Computed values

## Hf5N2 (C2/c)
DFT-r2SCAN results
mass density: 13.26 g/cm³
energy relative to competing phases: 24 meV/atom
cohesive energy Ec: 7.07 eV atom⁻¹
density of states at the Fermi energy: 0.56 per eV per atom

## ErSCl (Pmmn)
HSE06+D3 results
mass density: 5.21 g/cm³
energy relative to competing phases: 25 meV/atom

## PtSnSe (P2_13)
r2SCAN+rVV10 results
mass density: 10.47 g/cm³
energy relative to competing phases: 8 meV/atom
cohesive energy Ec: 4.74 eV atom⁻¹

## NaYW2O8 (I-4)
DFT-r2SCAN results
mass density: 6.66 g/cm³
energy relative to competing phases: -25 meV/atom
cohesive energy Ec: 6.40 eV atom⁻¹

## ZnRe2O8 (P-3m1)
vdW-DF3-opt2 results
mass density: 5.33 g/cm³
energy relative to competing phases: -77 meV/atom
lab value: ZnRe2O8 (phase not stated): density 5.46 g/cm³

## Pa3B2C4 (Immm)
DFT-r2SCAN results
mass density: 10.94 g/cm³
energy relative to competing phases: -29 meV/atom
cohesive energy Ec: 7.48 eV atom⁻¹
density of states at the Fermi energy: 0.41 per eV per atom

## Cu6Ag (Immm)
DFT-r2SCAN results
mass density: 9.41 g/cm³
energy relative to competing phases: 57 meV/atom
cohesive energy Ec: 3.69 eV atom⁻¹
density of states at the Fermi energy: 0.30 per eV per atom

## MgZrGa2 (P4/mmm)
DFT-r2SCAN results
mass density: 5.94 g/cm³
energy relative to competing phases: 5 meV/atom
cohesive energy Ec: 3.75 eV atom⁻¹
density of states at the Fermi energy: 0.27 per eV per atom

## AgAlTe2 (I-42d)
r2SCAN+rVV10 results
mass density: 5.35 g/cm³
energy relative to competing phases: -35 meV/atom
cohesive energy Ec: 3.36 eV atom⁻¹

## K2Sb4S7 (C2/c)
r2SCAN+rVV10 results
mass density: 3.75 g/cm³
energy relative to competing phases: -5 meV/atom
cohesive energy Ec: 3.33 eV atom⁻¹

## W2SbAs3O12 (Pm)
DFT-r2SCAN results
mass density: 6.11 g/cm³
energy relative to competing phases: 29 meV/atom
cohesive energy Ec: 5.13 eV atom⁻¹

## In2GeSe (I-42d)
DFT-r2SCAN results
mass density: 5.34 g/cm³
energy relative to competing phases: 0 meV/atom
cohesive energy Ec: 3.14 eV atom⁻¹